[r²SCAN] BiMn2Sb in No. 59: ρ = 7.97 g/cm^3, decomposition energy ΔEd (compound minus competing phases) = -2 meV atom⁻¹, E_coh = 2.96 eV atom⁻¹, DOS at the Fermi level = 0.41 per eV per atom
[r²SCAN] Ga2N4TiZn in No. 31: ρ = 5.48 g/cm^3, decomposition energy ΔEd (compound minus competing phases) = 28 meV atom⁻¹, E_coh = 4.70 eV atom⁻¹
[r²SCAN] GeLaNaSe4 in No. 4: ρ = 4.44 g/cm^3, E_coh = 4.02 eV atom⁻¹
[r²SCAN+rVV10] InMo3Se3 in No. 176: ρ = 6.92 g/cm^3, decomposition energy ΔEd (compound minus competing phases) = 6 meV atom⁻¹, E_coh = 4.61 eV atom⁻¹
[r²SCAN+rVV10] BeCs3H5 in No. 140: ρ = 3.67 g/cm^3, decomposition energy ΔEd (compound minus competing phases) = 8 meV atom⁻¹, E_coh = 2.37 eV atom⁻¹
[r²SCAN+rVV10] Hg2O12S3Zn2 in No. 9: ρ = 5.48 g/cm^3, decomposition energy ΔEd (compound minus competing phases) = 46 meV atom⁻¹, E_coh = 3.91 eV atom⁻¹
[r²SCAN+rVV10] BiBr2Cl in No. 62: ρ = 5.65 g/cm^3, decomposition energy ΔEd (compound minus competing phases) = 26 meV atom⁻¹, E_coh = 2.63 eV atom⁻¹
[r²SCAN+rVV10] GaInSe4Zn in No. 82: ρ = 5.33 g/cm^3, decomposition energy ΔEd (compound minus competing phases) = 2 meV atom⁻¹, E_coh = 3.34 eV atom⁻¹
[r²SCAN] TiIr5PtSn in P4/mmm: ρ = 18.32 g/cm^3, decomposition energy ΔEd (compound minus competing phases) = 80 meV atom⁻¹, E_coh = 6.63 eV atom⁻¹, DOS at the Fermi level = 0.61 per eV per atom
[r²SCAN+rVV10] RbLaS2 in R-3m: ρ = 3.94 g/cm^3, decomposition energy ΔEd (compound minus competing phases) = -144 meV atom⁻¹, E_coh = 4.98 eV atom⁻¹
[GGA-PBEsol] yttrium monotelluride in No. 187: ρ = 6.34 g/cm^3, DOS at the Fermi level = 0.47 per eV per atom
[r²SCAN] AcBiO2Se in Cm: ρ = 8.58 g/cm^3, decomposition energy ΔEd (compound minus competing phases) = 13 meV atom⁻¹, E_coh = 5.01 eV atom⁻¹